Formula  Symmetry  System  Theory  Remark  Transverse Lorentz-force magnetoresistance Δρ/ρ (mean over three axes, B × MFP = 100 T nm) [%]  Transverse Lorentz-force magnetoresistance Δρ/ρ (mean over three axes, B × MFP = 1000 T nm) [%]  Longitudinal orbital magnetoresistance Δρ/ρ at Bℓ = 100 T nm, averaged over three axes [%]  Longitudinal orbital magnetoresistance Δρ/ρ at Bℓ = 1000 T nm, averaged over three axes [%]
spinel CuRh₂S₄  Fd-3m, cubic  r2SCAN lattice parameters and atomic positions  r2SCAN+SOC + Boltzmann transport with a constant mean free path  not checked against measurements  2.2  70  0.81  18
YOsB₄  Pbam, orthorhombic  geometry optimized at the r²SCAN level, axis convention c < a < b  HSE06 + Boltzmann transport with a constant mean free path  not checked against measurements  1.7  51  0.61  11
ZrRhSn  P-62c, hexagonal  r2SCAN lattice parameters and atomic positions  r2SCAN + Boltzmann transport with a constant mean free path  not checked against measurements  1.1  48  0.67  29
Lu₃Ni₆Si₂  Im-3m, cubic  r2SCAN lattice parameters and atomic positions  PBEsol + Boltzmann transport with a constant mean free path  not checked against measurements  5.9  130  1.9  18
hexagonal BaTiS3  P63/mmc  r2SCAN structure  PBEsol + Boltzmann transport with a constant mean free path  not checked against measurements; its Fermi surface is small, so slight doping could change this greatly; it has a gap, or nearly one, in some functional, so may be no metal  6.1  130  2.7  33
CsCl-type RhIn  -  r2SCAN lattice parameters and atomic positions  r2SCAN+SOC + Boltzmann transport with a constant mean free path  not checked against measurements; the lattice has imaginary phonons at 295 K in one or more functionals  0.74  28  0.085  2.0
YRh2B2C  I4/mmm  r2SCAN structure  r2SCAN + Boltzmann transport with a constant mean free path  not checked against measurements  1.0  24  0.36  9.0
LiC6  P6/mmm  r2SCAN structure  LAK + Boltzmann transport with a constant mean free path  not checked against measurements  0.50  15  0.12  4.9
SrPt₂As₂  P2₁/c, monoclinic  r²SCAN geometry, b < c < a setting  r2SCAN + Boltzmann transport with a constant mean free path  not checked against measurements  5.4  100  2.9  37
Heusler Ni₂TiGa  -  r2SCAN lattice parameters and atomic positions  r2SCAN+SOC + Boltzmann transport with a constant mean free path  not checked against measurements; the lattice has imaginary phonons at 295 K in one or more functionals  1.2  35  0.76  13
BaNb7O9  P4/mmm  r2SCAN structure  HSE06 + Boltzmann transport with a constant mean free path  not checked against measurements  2.5  83  1.4  25
Au3Zn  Cmce  r2SCAN structure, axes c < b < a  r2SCAN+SOC + Boltzmann transport with a constant mean free path  not checked against measurements  5.6  100  2.7  38
Zr2NiAs2  P63/mmc  r2SCAN structure  r2SCAN + Boltzmann transport with a constant mean free path  not checked against measurements  3.1  110  1.4  20
Pt2Ga  Pmma  r2SCAN structure, axes b < c < a  r2SCAN+SOC + Boltzmann transport with a constant mean free path  not checked against measurements  3.6  100  0.60  7.4
D022 TaNi3  I4/mmm  r2SCAN structure  LAK + Boltzmann transport with a constant mean free path  not checked against measurements  0.13  9.5  0.14  10
CuNbTe₂  P2₁/m, monoclinic  r²SCAN meta-GGA geometry, axes labelled c, a, b from longest to shortest  PBEsol + Boltzmann transport with a constant mean free path  not checked against measurements  2.1  55  1.0  24